Calculated properties

Calculations on Sb substituting for Pb in inverse perovskite Ba3PbO (Pm-3m) (1 in 7) with MS-B86bl (remark: doubtful: it includes the strain energy of another functional's geometry) yield a substitution energy of -0.74 eV.
With r²SCAN, we obtain for Te substituting for P in FePSe (P21/c) (1 in 12) a substitution energy of 1.16 eV.
Calculations on strontium incorporated on the barium sublattice (Sr_Ba) (site 2 of 2) in BaGaGe (P63/mmc, no. 194) (1 out of 12) with PET-MAD-S 1.6 (machine-learned potential) yield a substitution energy of 0.18 eV.
With PET-OMat-S (machine-learned potential), we obtain for In substituting for Ge in AgCuHgGeTe4 (I-4) (1 in 4) a substitution energy of -0.59 eV.
With HSE, we obtain for Re substituting for Ti in TiCu2Al (Fm-3m) (1 in 8) a substitution energy of 2.86 eV.
Calculations on sulfur incorporated on the oxygen sublattice (S_O) in La3AlO (Pm-3m, no. 221) (1 out of 8) with SevenNet-l3i5 (machine-learned potential) yield a substitution energy of 3.19 eV.
Calculations on Cl substituting for O (site 6 of 7) in K3Na3Nb8P5O35 (R32) (1 in 35) with LDA (remark: doubtful: it includes the strain energy of another functional's geometry) yield a substitution energy of 3.82 eV.
Calculations on Sb substituting for Cd (next to 3 S and 1 Te) in Cd2Zn4S3Te3 (P3m1) (1 in 8) with GGA-PBEsol yield a substitution energy of 2.37 eV.
Calculations on bromine incorporated on the tellurium sublattice (Br_Te) in Y5Te (P4/mmm, no. 123) (1 out of 4) with optB88-vdW (remark: doubtful: it includes the strain energy of another functional's geometry) yield a substitution energy of 0.23 eV.
Calculations on iron incorporated on the niobium sublattice (Fe_Nb) in VNb2TaO8 (P2/m, no. 10) (1 out of 4) with r²SCAN yield a substitution energy of 1.94 eV.
With LDA, we obtain for hafnium incorporated on the strontium sublattice (Hf_Sr) in BaSr2Pd (Cmcm, no. 63) (1 out of 12) (remark: doubtful: it includes the strain energy of another functional's geometry) a substitution energy of 1.65 eV.
Calculations on sulfur incorporated on the nitrogen sublattice (S_N) (site 1 of 2) in Ga5AlN2As4 (Cm, no. 8) (1 out of 6) with LDA (remark: doubtful: it includes the strain energy of another functional's geometry) yield a substitution energy of -0.45 eV.
Calculations on La substituting for Y in fergusonite YNbO4 (C2/c) (1 in 8) with GGA-PBEsol yield a substitution energy of 0.46 eV.
Calculations on rhodium incorporated on the germanium sublattice (Rh_Ge) in Cu2ZnGeTe4 (I-42m, no. 121) (1 out of 5) with HSE (remark: doubtful: it includes the strain energy of another functional's geometry) yield a substitution energy of 1.20 eV.
Calculations on lutetium incorporated on the scandium sublattice (Lu_Sc) in ScZrSnC (P-3m1, no. 164) (1 out of 8) with GGA-PBEsol yield a substitution energy of 0.25 eV.
With LDA, we obtain for Al substituting for Cr in 2H-CrS2 (P63/mmc) (1 in 8) (remark: doubtful: it includes the strain energy of another functional's geometry) a substitution energy of 2.87 eV.